Within PBE, GeSb2S4 in I-4m2 (at 0.5 GPa) is found to have a relative volume change of -0.849 %.
Within r2SCAN, ordered Sn₀.₃₇₅Si₀.₁₂₅Ge₀.₅ in Cm, monoclinic (under biaxial strain of +1% in the (001) plane, other dimensions fixed) is found to have a strain energy of 2.214 meV/atom and a ⟨σ∥⟩ (tension positive) of 1.307 GPa.
ZnCdSeTe in P3m1, trigonal (+2.4% [112̄0] uniaxial strain) was studied in r2SCAN, where its strain energy equals 1.927 meV/atom and its applied uniaxial stress (σ > 0 for tension) equals 1.063 GPa.
Within r²SCAN+D3(BJ)-ATM, AgLi₂F₃ (silver lithium fluoride) in Immm, orthorhombic (at 4.5 gigapascals) is found to have a calculated minimum direct energy gap of 3.171 eV.
Ru₂PS₂Br in P2₁, monoclinic (under biaxial strain of +2.25% in the (001) plane) was studied in PET-MAD-S 1.6 (machine-learned potential), where its strain energy equals 17.47 meV/atom and its ⟨σ∥⟩ (tension positive) equals 7.208 GPa.
Hg4SSeTe2 in P3m1 was studied in MACE-MPA-0 (machine-learned potential), where its lowest optical phonon frequency at Γ (imaginary shown as negative) equals 20.42 cm^-1.
Within HSE06@PBE, Ga5AlN6 in P31m (+3% biaxial strain in the (0001) plane) is found to have a calculated E_gap of 3.1 eV.
Within MACE-MPA-0 (machine-learned potential), Ba₃RhVO₇ (barium rhodium vanadium oxide) in I4mm, tetragonal (remark: without LO-TO splitting) is found to have a maximum zone-center phonon frequency (no LO-TO splitting) of 559 cm^-1.
Within HSE06, Li₂GaInO₄ (lithium gallium indium oxide) in C2/m, monoclinic is found to have a calculated E_gap of 4.5 eV.
TaW₂ intermetallic in Fmmm, orthorhombic (under biaxial strain of -1.2% in the (001) plane) was studied in EAM (force field), where its strain energy equals 7.218 meV/atom and its ⟨σ∥⟩ (tension positive) equals -5.998 GPa.
Hf₃SiO₈ in Immm, orthorhombic (under biaxial strain of -2.25% in the (100) plane) was studied in HSE06@PBE, where its calculated E_gap equals 4.7 eV.
AgCuAl2 in Imm2 was studied in PET-OMat-S (machine-learned potential), where its ΔHf equals -0.1 eV atom⁻¹.
NbW₃Se₈ (niobium tungsten selenide) in Pmm2, orthorhombic was studied in r²SCAN+rVV10 (remark: doubtful), where its density of states N(E) averaged over approximately EF ± 0.4 eV equals 0.247 states/eV per atom.
Within r²SCAN+rVV10, Mn₂CaPAs in P3m1, trigonal (at 2 gigapascals) is found to have a magnetization M of 0.0 μB per atom.
Within PBEsol, Gd₂SeP in R3̄m, rhombohedral is found to have a volume per atom of 23 Å3/atom.
YAl₂N₃ (yttrium aluminum nitride) in P2₁/m, monoclinic was studied in PBEsol, where its volume per atom equals 11 Å3/atom.
ZrTaSi₄ (zirconium tantalum silicide) in F222, orthorhombic was studied in PBEsol, where its density of states N(E) averaged over approximately EF ± 0.2 eV equals 0.218 states/eV per atom.
Within LDA, ordered Cs₀.₅Rb₀.₅ in P4/mmm, tetragonal (under biaxial strain of +1% in the (100) plane) is found to have a density of states N(E) averaged over approximately EF ± 0.2 eV of 0.999 states/eV per atom, a ⟨vF⟩ of 4.555 10⁵ m/s, a strain energy of 0.289 meV/atom and a ⟨σ∥⟩ (tension positive) of 0.056 GPa.
Within HSE06@PBE, yttrium tantalate in P4̄m2, tetragonal is found to have a calculated E_gap of 4.4 eV. In experiments on YTaO4 (phase not stated), the optical gap is 5.1 eV (absorbance spectrum).
GaAlNAs in P3m1 (-3% biaxial strain in the (0001) plane) was studied in PBEsol, where its density of states N(E) averaged over approximately EF ± 0.2 eV equals 0.198 states/eV per atom, its strain energy equals 18.56 meV/atom and its ⟨σ∥⟩ (tension positive) equals -6.420 GPa.
Within PBE, NbTaAsP in Imm2, orthorhombic (under biaxial strain of +1% in the (001) plane) is found to have a longest As–neighbour distance in the first coordination sphere of 2.629 angstrom and an out-of-plane strain normal to (001) of -0.921 %.
Within PBEsol, CoPdNi2Ge4 in Pm (-0.75% uniaxial strain along [100]) is found to have a longest Pd–neighbour distance in the first coordination sphere of 2.835 angstrom and a mean lateral strain ε_lat of 0.338 %.
Within PBE, GeSi₅ in Cmc2₁, orthorhombic is found to have a ΔHf of 0.1 eV atom⁻¹.
L12 FePd₃ was studied in SevenNet-0 (machine-learned potential), where its longitudinal sound speed in the polycrystalline material equals 4.610 km s⁻¹, its polycrystalline transverse sound velocity equals 2.131 km s⁻¹ and its elastic Debye temperature θD equals 290.9 K.